DFT results

SnBa (I4₁/amd, tetragonal) / DFT (r2SCAN) / shortest Sn–Sn distance 3.07 Å / minimum Ba–Sn interatomic distance 3.61 Å
GaAu₂Y₃ (P4/mmm, tetragonal) / DFT (r2SCAN) / minimum Y–Au interatomic distance 3.08 Å / minimum Y–Ga interatomic distance 3.10 Å
ZrCrB4 (Cmmm) / DFT (r2SCAN) / shortest B–B distance 1.72 Å / minimum Cr–B interatomic distance 2.22 Å / minimum Zr–B interatomic distance 2.52 Å
Zn₂SrSi₂ (I4/mmm, tetragonal) / DFT (r2SCAN) / shortest Si–Si distance 2.39 Å / minimum Zn–Si interatomic distance 2.55 Å / minimum Sr–Si interatomic distance 3.29 Å